Computed values

At the hybrid DFT (HSE06) level, an isolated sheet of Bi₂ScSbSe₂Te₄ (#6) (2-layer) (remark: doubtful) shows an E_vac − E_VBM of 5.5 eV.

At the PBE+D3(BJ) level, a (112̄0)-oriented surface of NaSbSeTe (#160) (4.2 Å thick layer) shows an E_vac − E_VBM of 4.5 eV.

According to DFT (r2SCAN), an isolated sheet of WTe₂ has an E_vac − E_VBM of 4.9 eV.

According to DFT (r2SCAN), a (112̄0)-oriented surface of Be₂YN₂Br (#187) (9.4 Å thick layer) (remark: doubtful: the cells may differ in a second way, such as a distortion that only some of them made, so their differences needn't come from the stated change) has an E_vac − E_VBM of 3.8 eV.

At the r2SCAN+D4 level, a (001)-oriented surface of cubic Na₃SbSe₄ (11.1 Å thick layer) shows an E_vac − E_VBM of 6.0 eV.

At the HSE06@PBE level, the (11-20) surface of CdZnS2 (R3m) (8.0 Å film) shows an E_vac − E_VBM of 6.8 eV.

According to hybrid DFT (HSE06), a (100)-oriented surface of YTaO₄ (#119) (4.0 Å thick layer) has an E_vac − E_VBM of 8.1 eV.

According to hybrid DFT (HSE06), a neutral S vacancy in a sheet of WS2 (36-atom cell) has an E_vac − E_VBM of 6.1 eV.

At the vdW-DF-C09 level, the (010) surface of Bi4PO4Cl (C2/m) (3.8 Å film) shows an E_vac − E_VBM of 4.2 eV.

According to HSE06@PBE, a (112̄0)-oriented surface of CdZn₃O₄ (#156) (6.6 Å thick layer) has an E_vac − E_VBM of 7.3 eV.

At the DFT (PBEsol) level, a (110)-oriented surface of xenotime-type LuPO₄ (9.6 Å thick layer) shows an E_vac − E_VBM of 7.6 eV.

At the DFT (PBE) level, a sheet of 3R-MoSe2 (R3m) (4 layers) (remark: doubtful) shows an E_vac − E_VBM of 4.8 eV.